Calculated properties

Cd2MgSe3(100) slab [I-4m2], film 10.7 angstroms in thickness
functional: r²SCAN
remark: doubtful: it includes the strain energy of another functional's geometry
γ_surf: 0.4 J/m²